We ran PBEsol on MnCs₂I₆ [Fm3̄m, #225] (remark: without LO-TO splitting) and found that its highest zone-center phonon is 207 cm⁻¹.
We ran r2SCAN on Al₃Co₂W [P4/mmm, #123] (remark: doubtful) and found that its lattice constant c is 9.822 Å.